MnCsO$_{4}$ in No. 216 by r2SCAN+U → magnetization M 0.00 μB/atom
In$_{2}$TeSe$_{4}$ in No. 87 by r2SCAN+rVV10 → magnetization M 0.00 μB/atom
NdCuSi in P63/mmc by DFT (r2SCAN) (remark: 4f moments left out) → magnetization M 0.00 μB/atom
Sn$_{17}$GeSe$_{36}$ in No. 164 by r2SCAN+rVV10 → magnetization M 0.00 μB/atom
Ni$_{2}$WP$_{3}$ in No. 187 by DFT (r2SCAN) → magnetization M 0.00 μB/atom
TlGeSbTe3 in P3m1 by r2SCAN+rVV10 → magnetization M 0.00 μB/atom
SnGa$_{2}$Te$_{4}$ in No. 82 by DFT (r2SCAN) → magnetization M 0.00 μB/atom
InHgAsSe in No. 115 by DFT (PBE) → magnetization M 0.00 μB/atom